Computed values

## Ba3V2O8 in R-3m
HSE06 results
computed band gap: 5.38 eV
measured: optical gap = 4.0 eV (rhombohedral, fundamental absorption boundary, optical absorption)